Calculated properties

Crystal; Case; Method; Remark; Al-Se bond length (4-coordinated Al) [Å]; Al-Te bond length (4-coordinated Al) [Å]; Al-Te bond length (6-coordinated Al) [Å]; Al-Se bond length (6-coordinated Al) [Å]
α-In2Se3-type monolayer of Al2SeTe2 (Te-Al-Se-Al-Te from the bottom); relaxed from a polar start, fourfold metal below and sixfold above; r²SCAN+rVV10; not checked against measurements; 2.32; 2.64; 2.70; 2.77